Simulation summary

Crystal; System; Theory; Remark; Weakest principal silicon-29 hyperfine coupling [MHz]; Intermediate-magnitude principal value of the ²⁹Si hyperfine tensor [MHz]; ²⁹Si HF tensor principal value A_ii (largest in magnitude) [MHz]
Si (silicon); substitutional Pt atom adjacent to interstitial F, charge 0, spin 1/2, about Cs symmetry, nucleus: Si with 4 Si at 2.35 to 2.37 Å, 3.81 Å from the atom with the most spin, mean of 2 alike; HSE06; "sensitive to the k-mesh; the isotropic part lacks core polarization"; -22.6; -24.3; -34.6